At the rVV10 level, a sheet of NbFe2Te3 (P21/m) (1 layer) shows a net spin moment of 0.73 μB/atom.